Simulation summary

## Pd5As [C2/m, #12]
GGA-PBEsol results
density of states within about 0.4 eV of the Fermi level: 0.680 states/eV per atom

## LuNi4Ga2Al [R-3m, #166], +1% biaxial strain in the (10-10) plane, other dimensions held
MACE-MPA-0 (machine-learned potential) results
energy relative to the unstrained cell: 1.902 meV/atom
mean in-plane stress, positive in tension: 2.141 GPa